Computed values

Crystal, Space group, System, Method, Remark, Result
La₃Os, "Pnma, No. 62", "relaxed using the r2SCAN functional, c the shortest axis and b the longest", HSE06, -, ballistic conductance per unit area across the (001) plane 0.180 ×10¹⁵ S/m²; ballistic conductance per unit area across the (100) plane 0.222 ×10¹⁵ S/m²; ballistic conductance per unit area across the (010) plane 0.240 ×10¹⁵ S/m²; ballistic conductance per unit area across the (110) plane 0.228 ×10¹⁵ S/m²; ballistic conductance per unit area across the (101) plane 0.208 ×10¹⁵ S/m²; ballistic conductance per unit area across the (011) plane 0.214 ×10¹⁵ S/m²
the gas-phase dissociation AuH → Au + H, -, -, PBE0-D3(BJ)//ωB97X-D3(BJ), not checked against measurements, BDE(0 K) 2.94 eV
the gas-phase dissociative electron attachment e⁻ + InH3 → InH2⁻ + H, -, -, r²SCAN-D4//ωB97X-D3(BJ), not checked against measurements, thermochemical threshold at 0 K 1.62 eV
"dissociative (e,2e) reaction of gas-phase WO₂Br₂ leading to neutral WO₂Br and the Br⁺ ion", -, -, CCSD(T)//ωB97X-D3(BJ), not checked against measurements; some of this molecule's thresholds have a large triples correction, thermochemical threshold at 0 K 15.60 eV
gas-phase ion-pair formation e⁻ + TiCp(OH)2 → TiCp(OH)⁺ + OH⁻ + e⁻, -, -, PBE0-D3(BJ)//ωB97X-D3(BJ), not checked against measurements, thermochemical threshold at 0 K 9.22 eV
CH3CH adsorbed on Si-terminated C54-TiSi2(111), -, -, r²SCAN+rVV10//rev-vdW-DF2, the same calculation in rev-vdW-DF2 missed its lab check, formation energy with CH₄(g) and H₂(g) as reference states 1.68 eV
Si₂ adsorbed on Si-terminated t-WSi₂(112), -, -, RPBE//rev-vdW-DF2, the same calculation in rev-vdW-DF2 missed its lab check; the surface itself rearranges, formation energy with SiH₄(g) and H₂(g) as reference states -0.06 eV
gaseous Nb(OMe)3⁻, -, "doublet, anion of: trimethoxoniobium", PBE0-D3(BJ)//ωB97X-D3(BJ), -, electronic energy of the S = 3/2 state relative to the S = 1/2 state 0.03 eV
clean (0001) surface of cobalt, -, "reacted MeSH (split into CH3S (on Co) and H (on Co)), θ = 1.19 nm⁻²", r²SCAN on r²SCAN+rVV10 geometries, other products may be lower, adsorbate-modified work function 3.36 eV
NiAl, "Pm3̄m, No. 221", substitutional Mn on the Ni site (Mn_{Ni}), optB86b-vdW on r²SCAN geometries, not checked against measurements, heat of solution of manganese (references: bulk Mn and bulk Ni) 1.25 eV
Si, Fd-3m, "Sn on Si's site at the Frank partial of interstitial type, Burgers vector 1/3⟨111⟩, line along ⟨110⟩, fault plane (111), core structure: 5/7 ring, with every atom fourfold, one defect per 15.4 Å of line", r2SCAN, this method missed its lab check, "segregation energy to the dislocation with E_F at VBM + 0.16 eV, sign chosen so that positive means attraction 0.68 eV; segregation energy to the dislocation with E_F at VBM + 0.42 eV, sign chosen so that positive means attraction 0.68 eV"
amorphous In-Ga-Zn oxide (In:Ga:Zn = 1:1:4), -, "O atom (of a hydroxyl; neighbours Zn at 2.01 Å (which has 4 O), Zn at 2.12 Å (4 O), In at 2.14 Å (5 O); H at 1.011 Å; 1.01 Å from the defect) at interstitial H (charge +1; as a hydroxyl; nearest metals Zn at 2.3 Å, Zn at 2.4 Å, Zn at 2.4 Å, In at 2.5 Å and Zn at 2.6 Å)", LAK on r²SCAN geometries, such values missed their lab check; a learned potential made the glass; includes a lasting rearrangement of the glass, ¹⁷O quadrupolar coupling constant C_Q 4.11 MHz; electric-field-gradient (EFG) asymmetry η 0.73
α-cristobalite SiO2(101) with 4.9 Si-CH3 per nm², -, "surface C atom (bonded to 3 H, and to W of the adsorbate; 1.2 Å above the adsorbate-free surface's top heavy atom) beside reacted WF6 (split into CH3F5W (with CH3 from the slab, with no bond to the surface) and F (on Si)), coverage 0.61 per nm²", HSE06 ΔSCF on r²SCAN+rVV10 geometries, "its lab check passed, but had no case like this; other products may be lower", "C 1s core-level binding energy (CLBE, from the surface's pre-adsorption vacuum level, aligned to one measured peak) 289.66 eV"
gaseous Hf(SiH3)(OMe)3, -, -, PBE0-D3(BJ), -, d_Hf-Si (central atom-ligand bond) 2.744 Å; d_Hf-O (central atom-ligand bond) 1.900 Å; central Hf atomic charge from intrinsic atomic orbitals 1.41 e; Bader charge of the central Hf atom 2.44 e
gas-phase reaction SbH2F → SbH2 + F, -, -, r²SCAN-D4//PBE0-D3(BJ), -, bond dissociation enthalpy (BDE) at 298 K 421.3 kJ/mol
wurtzite AlN, "P6₃mc, No. 186", "B–O defect pair (B_{Al}–O_{N}), charge +1, atom: O with 3 Al at 1.83 to 1.84 Å, part of the defect", HSE06 ΔSCF on r²SCAN geometries, such values missed their lab check, O 1s core-level shift with respect to O_N in the +1 charge state -1.23 eV
a-InGaZnO₄, -, "H atom (neighbours In at 1.84 Å (which has 4 O), Zn at 2.13 Å (5 O); nearest O at 2.65 and 2.76 Å) at an O vacancy holding one H (charge -1; as H on metal; the missing O was bonded to 1 In, 2 Ga and 1 Zn; nearest metals Ga at 2.0 Å, Zn at 2.0 Å, Ga at 2.2 Å, In at 2.4 Å and Zn at 3.3 Å)", LAK on r²SCAN geometries, "such values missed their lab check, which had only other elements; a learned potential made the glass; it may ionize in a larger cell; metals trap two of the electrons, and in HSE06 such forms are almost never as stable as charge +1", quadrupolar coupling C_Q(²H) 0.048 MHz; electric-field-gradient (EFG) asymmetry η 0.12
gas-phase dissociation MoCl3(PMe3)2 → MoCl2(PMe3)2 + Cl, -, -, r²SCAN-D4//ωB97X-D3(BJ), not checked against measurements; a ground state's spin is unsure, BDE(0 K) 3.77 eV
cubic BAs, "F4̄3m, No. 216", "Al interstitial (Alᵢ), 1×10²⁰ cm⁻³ of defects in the +1 charge state, neglecting phonon-carrier scattering", HSE06 (partly with r²SCAN force constants) + T-matrix and Boltzmann transport, "the same calculation in r2SCAN missed its lab check on dopants that give free carriers; rough, as its electronic state depends on the k-points; the force constants are rough", loss of lattice thermal conductivity (LTC) at 300 K 92 %; increase in inverse thermal conductivity at 300 K 6.9 m K/kW
gaseous IrOF2, -, name: difluorooxoiridium, ωB97M-V without VV10//ωB97X-D3(BJ), -, permanent dipole moment (PDM) 0.39 D
the gas-phase dissociation InMe3(NCMe)⁺ → InMe2(NCMe)⁺ + CH3, -, NCMe: acetonitrile, ωB97M-V//ωB97X-D3(BJ), not checked against measurements, 0 K dissociation energy 0.39 eV
zinc blende AlN co-doped with 8.33% Zn and 4.17% Ta on the cation sites, -, "cell and ions relaxed to zero stress, single Al₄₂Zn₄Ta₂N₄₈ SQS cell", r²SCAN+rVV10, -, mean Bader net atomic charge on aluminum 2.49 e; mean Bader net atomic charge on tantalum 2.49 e; mean Bader net atomic charge on zinc 1.07 e; mean Bader net atomic charge on nitrogen -2.37 e
"nitrogen incorporated in place of oxygen in an amorphous oxide of In, Ga and Zn in the atomic ratio 2:1:2", -, "O site, original bond lengths Ga–O 1.94 Å, Zn–O 1.98 and 1.99 Å, In–O 2.22 Å, E_F at the CBM, referenced to ½N₂ and ½O₂", HSE06, "a learned potential made the glass; not checked against measurements, and a related check on crystals missed; one site in one model", E_f (q = -1) 4.02 eV
amorphous In-Ga-Zn-O (In:Ga:Zn = 3:2:1), -, "O atom (bonded to 2 In and 1 Zn at 1.95 to 2.16 Å), quenched sample no. 2, free of defects", HSE06 on r²SCAN geometries, such values missed their lab check; a learned potential made the glass, ¹⁷O quadrupolar coupling constant C_Q 3.27 MHz